Computed values

added nickel atom in amorphous SiO2 of normal density made by bond switching, charge state 0, averaged over the lowest-energy site in each cell by DFT-r2SCAN (remark: this method missed its lab check; the glass is a bond-switching model) → separation of the nickel atom from its closest neighbor 1.77 Å
nickel interstitial in amorphous Si2N2O, charge state +2, averaged over the lowest-energy site in each cell by DFT-r2SCAN (remark: this method missed its lab check; a learned potential made the glass; the guest binds to a flaw of the glass in some cells) → separation of the nickel atom from its closest neighbor 1.93 Å
a-SiOₓ, x = 1.75, with a single Ni interstitial, charge state +3, averaged over the lowest-energy site in each cell by DFT-r2SCAN (remark: this method missed its lab check; the glass is a bond-switching model; charge or spin leaves the guest in some cells; an electronic state is unsure) → separation of the nickel atom from its closest neighbor 1.95 Å
nickel interstitial in amorphous Hf2Si2O5N2, charge state +3, averaged over the lowest-energy site in each cell by DFT-r2SCAN (remark: this method missed its lab check; a learned potential made the glass; charge or spin leaves the guest in some cells) → separation of the nickel atom from its closest neighbor 1.96 Å
cubic Ge [Fd-3m, #227], Ge-site Ni at a perfect (undissociated) screw dislocation, Burgers vector 1/2⟨110⟩, line along ⟨110⟩, core structure: glide set, reconstructed with a double period, one defect per 16.1 Å of line by DFT-r2SCAN → nearest-neighbor distance of Ni in bulk, q = -1 2.30 Å, Löwdin charge of Ni in the bulk, charge state -1 0.66 e, Hirshfeld magnetic moment of Ni in the bulk in charge state -1 1.02 Bohr magnetons
an extra Ni atom in silicon-rich hydrogenated amorphous silicon nitride (SiN:H) with 13% H, charge +2, mean over cells' lowest sites by DFT-r2SCAN (remark: this method missed its lab check; the glass is a bond-switching model) → separation of the nickel atom from its closest neighbor 1.58 Å